CaFe2HfO6 (No. 155), under 1.5 GPa by GGA-PBEsol → cell volume per atom 10 Å^3/atom
SrNi3V4O12 (No. 2) by PBE+U → maximum local spin moment 1.780 Bohr magnetons
LaScBr4Cl2 (No. 6), uniaxial strain ∥ [001]: -0.75% by GGA-PBEsol → strain energy per atom 0.046 meV atom⁻¹, uniaxial tensile stress (negative in compression) -0.071 GPa
Sr2HfZrO6 (No. 127) by GGA-PBE → calculated E_gap 3.9 eV
SrFe2TiO6 (R32) by GGA-PBEsol → cell volume per atom 10 Å^3/atom
TiMo2B6 (No. 166) by GGA-PBEsol → elastic stiffness coefficient c33 409.8 GPa, elastic stiffness coefficient c44 184.2 GPa, Poisson's ratio (Voigt–Reuss–Hill average) 0.231, vL (polycrystal) 9.174 km/s, transverse wave speed cT in a polycrystalline solid 5.428 km/s, Debye temperature from elastic constants 876.1 K
ordered Hf0.25Zr0.75O2 (No. 65) by LDA → calculated E_gap 3.3 eV
LiBiO3 (R-3), on the lattice of LiNbO3 by PW91 → calculated E_gap 1.6 eV [experimental value: unstrained LiBiO3 (Pccn): optical gap = 1.8 eV (diffuse reflectance)]
La4PdNiO8 (No. 12), under 4.5 GPa by GGA-PBE (remark: not the ground state) → density of states within about 0.4 eV of the Fermi energy 0.138 states/eV per atom, spin polarisation in the vicinity of the Fermi level -16.19 %, maximum local spin moment 0.967 Bohr magnetons
ordered Zn0.75Cd0.25Te (No. 186) by LDA → electron effective mass m* 0.08 m0
In2PAs (P3m1) by GGA-PBE → lattice parameter a 4.284 Å, c 14.08 Å, theoretical density 4.977 g cm⁻³, average nearest-neighbour interatomic distance 2.615 Å
La3Ti2N3O4 (I-4m2), -1% uniaxial strain along [001] by GGA-PBE → calculated E_gap 0.9 eV
Be2Hf2AlSb (No. 187), biaxial ε∥ = +1.6%, (0001) plane by LDA → lattice parameter a 3.979 Å, c 6.958 Å, theoretical density 9.117 g cm⁻³, average nearest-neighbour interatomic distance 2.479 Å, minimum first-shell coordination distance d_min of Hf 2.843 Å, distance from Hf to its farthest first-shell neighbor 2.921 Å
Mg2SnSiN4 (I-4) by r²SCAN → cell volume per atom 12 Å^3/atom
Cu2CdSnO4 (No. 149) by LDA → density of states within about 0.4 eV of the Fermi energy 0.171 states/eV per atom
SnWS4 (Cm) by PBE+D3(BJ) → formation energy from the elements -0.4 eV/atom
NaLiMn2O4 (No. 3), uniaxial strain ∥ [001]: -3% by r²SCAN → magnetic moment per atom 0.0 μ_B/atom
HfOS (P213) by LDA → softest optical mode frequency at q = 0 (negative if unstable) 108.5 1/cm
L10 FePd (No. 123) by LDA (VWN) → calculated E_gap 0.0 eV
MgCu2O4 (No. 88) by GLLB-SC → calculated Eg (direct) 1.269 eV
Li2SnWO6 (No. 146) by PET-OMat-S+D3(BJ) (machine-learned potential) → bulk modulus B 135 GPa
Hf2ZrCN2 (No. 6) by GGA-PBEsol → formation energy from the elements -1.7 eV/atom
BaSrTi2O6 (No. 99) by GGA-PBE → lattice parameter a 3.968 Å, c 8.166 Å, theoretical density 5.381 g cm⁻³, average nearest-neighbour interatomic distance 2.084 Å
CaHfO3 (No. 221), using the CaTiO3 cell parameters by vdW-DF → calculated E_gap 3.9 eV